DFT results

r²SCAN+rVV10 predicts that OH adsorbed on hydroxylated monoclinic HfO2(-111), with 2.3 terminal OH and 2.3 bridging OH per nm² (coverage 0.76 per nm², intact) has a shortest bond from adsorbate O to surface Hf of 2.21 angstrom and a largest adsorption-induced change in O-H bond length of -0.010 angstrom.